Computed values

- Rb2Pb(SeO3)2 in R-3m: r2SCAN number of electrons in occupied 4p states per Se atom 2.2, band center ε_4p − E_VBM of occupied Se states -5.01 eV, number of electrons in occupied 2p states per O atom 4.9, band center ε_2p − E_VBM of occupied O states -2.79 eV
- SrScPuO6 in P-31c: r2SCAN absolute value of the spin moment μS at the Pu site (SOC included) 1.06 μ_B, net spin moment μS from a spin-orbit calculation 0.96 μB per formula unit
- monoclinic Ag₃TcBr₆Cl₂ in No. 12: r2SCAN+rVV10 magnitude of e²qQ/h at the Cl site 28.3 MHz, highest nuclear quadrupole resonance frequency of chlorine 15.1 MHz
- rhombohedral Ti-Ni compound Ti₇Ni₆ in No. 166: r2SCAN magnetization 0.20 T, electron spin polarisation at εF 18 %
- tetragonal silver copper indium sulfide (AgCuIn₂S₄) in No. 121: r2SCAN average atomic basin volume of silver from Bader analysis 22.2 Å³, average atomic basin volume of copper from Bader analysis 14.2 Å³, average atomic basin volume of indium from Bader analysis 19.1 Å³, average atomic basin volume of sulfur from Bader analysis 26.9 Å³
- TiOF2 in C2221: r2SCAN electron effective mass m* 7.20 m₀
- monoclinic Ba-Zn-Ga compound Ba₈Zn₂Ga in No. 12: r2SCAN stiffness matrix element C44 7.1 GPa, stiffness matrix element C55 3.1 GPa, stiffness matrix element C66 10.0 GPa, stiffness matrix element C15 -4.0 GPa, stiffness matrix element C25 -0.2 GPa, stiffness matrix element C35 -2.2 GPa
- tetragonal CaRuBN in No. 129: r2SCAN absorption cross section per particle volume (C_abs/V) for a small sphere immersed in water, 400 to 700 nm 28 μm²/μm³, absorption cross section per particle volume (C_abs/V) for a small sphere immersed in water, 700 to 1350 nm 3.5 μm²/μm³